First-principles data

* HfNb2 (Fd-3m): WC density of states within about 0.2 eV of the Fermi level 1.915 states/eV per atom
* BiSbSe3, sheet: GGA-PBE electron affinity 5.01 eV
* LiAuSb (P4/nmm), -1% biaxial strain in the (100) plane: MACE-MPA-0 (machine-learned potential) energy relative to the unstrained cell 0.954 meV/atom, mean in-plane stress, positive in tension -0.683 GPa
* FePd (P-6m2): rVV10 density of states within about 0.2 eV of the Fermi level 0.997 states/eV per atom, mean Fermi velocity 3.182 10⁵ m/s, spin polarisation near the Fermi level -71.53 %, largest spin moment on one atom 2.890 μB [observed: FePd (CuAuI type, P4/mmm): ordered moment = 2.85 μB (for Fe)]
* InGaAl2O6 (#146): r2SCAN meta-GGA calculated smallest direct gap 3.813 eV
* HfWN2 (#164), +1% (10-10) biaxial strain: r2SCAN+rVV10 density of states within about 0.2 eV of the Fermi level 0.189 states/eV per atom, mean Fermi velocity 4.288 10⁵ m/s
* NaCoMnF6 (#102): r2SCAN meta-GGA net moment 0.78 μB per atom
* BaSrTi2O6 (#123), -2% (110) biaxial strain: PET-MAD-S 1.6 (machine-learned potential) volume 12.0 Å³ per atom